DFT results

With DFT (r2SCAN), we obtain for H diffusion along the coincidence interface of Rh(111) with TiN(001) (commensurate 16:11 interface supercell, rotated 4.3°, TiN strained 2.4%/-0.8%) (remark: this method missed its lab check; an idealized interface) an energy of the substitutional H above the most stable state of H there of 0.83 eV and an energy of the interstitial H above the most stable state of H there of 0.00 eV.